Computed values

When BaO3Sr2 (C2/c) is calculated with GGA-PBEsol (remark: doubtful), the average electron effective mass is 0.50 m_e.